Calculated properties

Calculations on the etch step F2(g) → 2 F (each on 1 Ge) (F2 breaking its F-F bond) on p(2×2) buckled-dimer reconstruction of clean Ge(100) (computational cell spanning 1.28 nm² in the surface plane) with RPBE//r2SCAN+rVV10 (remark: not checked against measurements) yield a reaction energy (from the separated reactants to the product) of -6.69 eV.

Calculations on an N vacancy near the Si₃N₄/Al₀.₂₅Ga₀.₇₅N interface, polar faces of Al₀.₂₅Ga₀.₇₅N (amorphous Si₃N₄ on Al₀.₂₅Ga₀.₇₅N(000-1) (N face), interface no. 2, 1.8 Å from the interface into the Si₃N₄, site with 3 Si nearest neighbours) with HSE06 hybrid DFT (remark: one site in one model; this method missed its lab check) yield an isotropic Si-29 hyperfine coupling of the atom with the most spin (charge state +2) of -860.0 MHz.

Calculations on gas-phase fragmentation of the FeOBr₂⁻ anion to FeOBr⁻ and atomic bromine with ωB97M-V//ωB97X-D3(BJ) (remark: not checked against measurements; unsure, as CCSD(T) disagrees) yield a dissociation energy at 0 K of 3.06 eV.

With r2SCAN on r2SCAN+rVV10 geometries, we obtain for a C atom (bonded to 2 H, C and Ga, and to Al of the surface) of intact adsorbed GaEt3 on bare α-Al2O3(0001) (coverage 0.73 per nm²) (remark: at best metastable, as a reacted form is lower) a Bader charge of C (ground state) of -0.67 e, a Bader charge of C (with the core hole, counting its charge) of -1.32 e and an adsorbate's gain of Bader electrons with the core hole (which overstates the charge transfer) of 0.16.